Computed values

compound; symmetry; system; theory; remark; result
CoPt3Ni2; C2/m; (100) surface, 12.9 Å film; PBEsol; -; "density of states within about 0.2 eV of the Fermi level 1.366 states/eV per atom; spin polarisation near the Fermi level -60.95 %; largest spin moment on one atom 1.968 μB"
Rh3Zn; R-3m; In substituting for Zn (site 2 of 2), 1 in 9; r2SCAN; -; substitution energy 0.0 eV
VLiSe2; No. 160; -; PET-OMAD-S+D3(BJ) (machine-learned potential); -; volume 15 Å³/atom
Mg2Cd3STe4; R3m; (11-20) surface, 6.7 Å film; r2SCAN; -; electron affinity 3.4 eV
GaAu5Ba2(100) slab; No. 107; 13.0 Å slab; r2SCAN; -; "mean distance to the nearest neighbour 2.771 Å; shortest distance between two atoms 2.507 Å"
Bi2GeO5; No. 8; nitrogen incorporated on the oxygen sublattice (NO) (site 3 of 4), on 1 of 20 sublattice sites; PBEsol; -; "lattice constant a 7.521 Å; lattice constant b 8.218 Å; lattice constant c 5.592 Å; mean distance from the doped site to its nearest neighbour 1.825 Å; change in volume per atom 0.241 %"
In4MnCaSe8; No. 160; silicon incorporated on the indium sublattice (SiIn) (6-fold site), on 1 of 8 sublattice sites; MACE-MPA-0 (machine-learned potential); -; substitution energy 1.0 eV
CoFe5Si2; No. 115; nickel incorporated on the cobalt sublattice (NiCo), on 1 of 4 sublattice sites; PBEsol; -; "density of states within about 0.4 eV of the Fermi level 0.688 states/eV per atom; spin polarisation near the Fermi level 13.33 %; net spin moment of the cell 37.06 μB; largest spin moment on one atom 2.582 μB"
Rh2Ti; -; (010)-oriented film, ~12 Å thick, outermost Ti replaced by Mn; r2SCAN; -; "density of states within about 0.2 eV of the Fermi level 1.051 states/eV per atom; spin polarisation near the Fermi level 4.35 %; largest spin moment on one atom 4.058 μB"
ordered Cd0.8Zn0.2S(11-20) slab; No. 160; 4.0 Å slab; HSE06; -; surface energy 0.3 J/m2
Al2BaSi2(101) slab; No. 139; 4.0 Å slab; r2SCAN; -; electron affinity 4.6 eV
PtNb4(100) slab; No. 69; 6.9 Å slab; r2SCAN+SOC; -; density of states within about 0.2 eV of the Fermi level 1.299 states/eV per atom
Ni4Pd4Rh; -; (100)-oriented film, ~8 Å thick, indexed on the ordered crystal's axes, outermost Ni replaced by Co; PBEsol; -; "spin polarisation near the Fermi level -56.60 %; largest spin moment on one atom 2.100 μB"
Sr3GeO5; No. 140; indium incorporated on the germanium sublattice (InGe), on 1 of 4 sublattice sites; r2SCAN; -; "computed widest gap near the Fermi level 3.291 eV; computed gap between filled and empty levels 0.000 eV"
PtIrW2; No. 123; neutral boron in an interstitial position (B(i)), relative to the pure elements, supercell of 36 atoms; optPBE-vdW; doubtful: it includes the strain energy of another functional's geometry; formation energy 1.3 eV
BaIr4Ge6; I-42m; (001) surface, 9.0 Å film; r2SCAN; -; work function 4.1 eV